Calculated properties

Q: What does r2SCAN+rVV10 give for antifluorite Rb2O?
A: The mean on site force constant (Rb) is 48 N/m and the mean on site force constant (O) is 44 N/m.

Q: What does r2SCAN+rVV10 give for Cs3OBr in P63/mmc?
A: The mean on site force constant (Cs) is 40 N/m, the mean on site force constant (O) is 57 N/m and the mean on site force constant (Br) is 15 N/m.

Q: What does r2SCAN give for mawsonite (SnFe2Cu6S8)?
A: The mean on site force constant (Cu) is 68 N/m, the mean on site force constant (Fe) is 167 N/m, the mean on site force constant (Sn) is 212 N/m and the mean on site force constant (S) is 150 N/m.

Q: What does r2SCAN+U give for PtMnNi2O8 in P2/m, No. 10?
A: The mean on site force constant (Ni) is 351 N/m, the mean on site force constant (Mn) is 302 N/m, the mean on site force constant (Pt) is 673 N/m and the mean on site force constant (O) is 217 N/m.

Q: What does r2SCAN give for GaInSr2O5 in Cmc2_1, No. 36?
A: The mean on site force constant (Sr) is 137 N/m, the mean on site force constant (In) is 247 N/m, the mean on site force constant (Ga) is 330 N/m and the mean on site force constant (O) is 166 N/m.

Task: estimate the r2SCAN+U result for weberite-type U2Ba2O7.
Answer: mean on site force constant (Ba) 88 N/m, mean on site force constant (U) 474 N/m and mean on site force constant (O) 135 N/m

Task: estimate the r2SCAN result for tetragonal LaVO4 in I41/amd.
Answer: mean on site force constant (La) 191 N/m, mean on site force constant (V) 804 N/m and mean on site force constant (O) 225 N/m

Task: estimate the r2SCAN result for Ti3Ca2O8 in C2/m, No. 12.
Answer: mean on site force constant (Ca) 140 N/m, mean on site force constant (Ti) 339 N/m and mean on site force constant (O) 205 N/m

Task: estimate the r2SCAN+rVV10 result for GaZn2CuTe4 in I-42m, No. 121.
Answer: mean on site force constant (Cu) 70 N/m, mean on site force constant (Zn) 89 N/m, mean on site force constant (Ga) 127 N/m and mean on site force constant (Te) 132 N/m

Q: What does r2SCAN+rVV10 give for SrRbCl3 in Pnma, No. 62?
A: The mean on site force constant (Rb) is 27 N/m, the mean on site force constant (Sr) is 98 N/m and the mean on site force constant (Cl) is 44 N/m.

Q: What does r2SCAN+U+rVV10 give for MoOF3 in Cm, No. 8?
A: The mean on site force constant (Mo) is 689 N/m, the mean on site force constant (O) is 286 N/m and the mean on site force constant (F) is 156 N/m.

Q: What does r2SCAN+rVV10 give for CdZnTe2 in R3m?
A: The mean on site force constant (Cd) is 88 N/m, the mean on site force constant (Zn) is 75 N/m and the mean on site force constant (Te) is 112 N/m.

Task: estimate the r2SCAN result for Ba2CaB2O6 in R-3m, No. 166.
Answer: mean on site force constant (Ba) 98 N/m, mean on site force constant (Ca) 173 N/m, mean on site force constant (B) 597 N/m and mean on site force constant (O) 281 N/m

Q: What does r2SCAN+rVV10 give for HoSI in Pmmn, No. 59?
A: The mean on site force constant (Ho) is 139 N/m, the mean on site force constant (S) is 120 N/m and the mean on site force constant (I) is 57 N/m.

Task: estimate the r2SCAN result for Cu2AgF6 in C2/m, No. 12.
Answer: mean on site force constant (Ag) 104 N/m, mean on site force constant (Cu) 255 N/m and mean on site force constant (F) 94 N/m

Q: What does r2SCAN+rVV10 give for HfCu4Te4 in I-42m, No. 121?
A: The mean on site force constant (Cu) is 65 N/m, the mean on site force constant (Hf) is 227 N/m and the mean on site force constant (Te) is 138 N/m.